First-principles data

r²SCAN+rVV10 run on BiAuHfTe4 (P-3m1) finished: heat of formation = -0.4 eV atom⁻¹
r2SCAN run on TbZrVO6 (P2_1/c, monoclinic) finished: heat of formation = -3.3 eV atom⁻¹
r2SCAN run on Pt4Si (Pmma, orthorhombic) finished: heat of formation = -0.5 eV atom⁻¹
r2SCAN run on FeHf2ZrN5 (C2/m) finished: heat of formation = -1.4 eV atom⁻¹
r2SCAN run on Al2N (P3, trigonal) finished: heat of formation = -1.0 eV atom⁻¹
r²SCAN+U run on Ga2Mo4O9 (P-3c1, trigonal) finished: heat of formation = -2.0 eV atom⁻¹
r²SCAN+U+rVV10 run on Bi2CoO5 (P1, triclinic) finished: heat of formation = -1.2 eV atom⁻¹
r2SCAN run on K3Tc2O4F3 (I4/mmm, tetragonal) finished: heat of formation = -2.2 eV atom⁻¹
r²SCAN+rVV10 run on YZn3GaBi4 (P3m1, trigonal) finished: heat of formation = -0.1 eV atom⁻¹
r2SCAN run on Ca3Ru (R-3m) finished: heat of formation = 0.0 eV atom⁻¹
r²SCAN+rVV10 run on ScCd2Sn (P4/mmm, tetragonal) finished: heat of formation = -0.4 eV atom⁻¹
r²SCAN+rVV10 run on HfGeAs2 (P2_1/m, monoclinic) finished: heat of formation = -0.5 eV atom⁻¹
r2SCAN run on Ba3LaNb3O12 (P-1, triclinic) finished: heat of formation = -3.3 eV atom⁻¹
r2SCAN run on MgNb2Si (Fmm2, orthorhombic) finished: heat of formation = -0.4 eV atom⁻¹
r²SCAN+rVV10 run on RuSnSi2As5 (Pca21) finished: heat of formation = -0.1 eV atom⁻¹
r²SCAN+U run on BaNi2HfO6 (Immm) finished: heat of formation = -2.3 eV atom⁻¹
r2SCAN run on MnZn2As2 (Ibam) finished: heat of formation = -0.2 eV atom⁻¹
r2SCAN run on Cu2O3 (Fdd2) finished: heat of formation = -0.5 eV atom⁻¹
r2SCAN run on L10 MnPd (P4/mmm) finished: heat of formation = -0.5 eV atom⁻¹
r2SCAN run on Zn3MnVN4 (P-43m) finished: heat of formation = -0.2 eV atom⁻¹
r²SCAN+rVV10 run on Cr2IrSe5 (Pnma) finished: heat of formation = -0.6 eV atom⁻¹
r²SCAN+rVV10 run on (NO2)(PO3) (P6_3/m, hexagonal) finished: heat of formation = -0.9 eV atom⁻¹
r²SCAN+rVV10 run on Bi2GaSnTe6 (R-3m, rhombohedral) finished: heat of formation = -0.2 eV atom⁻¹
r²SCAN+rVV10 run on CrSb2 (Pnnm) finished: heat of formation = -0.1 eV atom⁻¹